Formula, Case, Method, Remark, Electron barrier Φ_e at the interface with negative bound polarization charge [eV], Electron barrier Φ_e at the interface with positive bound polarization charge [eV], Hole SBH at the interface on the tail side of the polarization vector [eV], Hole SBH at the interface on the head side of the polarization vector [eV]
a shorted capacitor of wurtzite GaN (0001) between B-ended TiB2(0001) electrodes, "8 cation planes thick, AlB2-type TiB2 strained to fit the film, abrupt single-domain model", PBEsol with a finer k-mesh on r²SCAN+rVV10 geometries, "the same calculation in HSE06 missed its lab check; the electrode is strained by up to 5.2%; carriers spilled into the film in r2SCAN+rVV10, so barriers and fields reflect a pinned band edge, not the interface; in GaN, electron barriers came out too high and hole barriers too low", -0.23, 1.14, 2.11, 0.73